dried non-crystalline SiO2 with strained, surface-exposed Si and free OH at an areal density of 1.4 nm⁻², surface O atom (bonded to H and Si, and to Hf of the adsorbate; 0.2 Å above the adsorbate-free surface's top heavy atom) beside reacted HfF4 (split into F2Hf (on O) and 2 × F (on Si)), surface coverage 0.69 nm⁻² | PBEsol ΔSCF on r2SCAN+rVV10 geometries (remark: its lab check passed, but had no case like this; one small patch, and a learned potential made the glass; the surface is metastable, as it has a lower form; other products may be lower) | core-level O 1s binding energy (from the vacuum level of the adsorbate-free surface, calibrated to one measured line) 539.65 eV | core-level O 1s binding-energy shift (relative to the substrate's own line) 1.48 eV